At the r2SCAN with HSE06 band edges level, La on Sr's site in Sr3GeO5 in P4/ncc (site 4c at 0.25 0.25 0.01, in the growth that favours it most) shows a formation energy (EF = Eg/2) of -0.22 eV.

At the r2SCAN with HSE06 band edges level, a Na atom occupying a Sr lattice site in celestine (strontium sulphate) in Pnma, no. 62 (growth conditions most conducive to defect formation) shows a formation energy (EF = Eg/2) of -1.21 eV.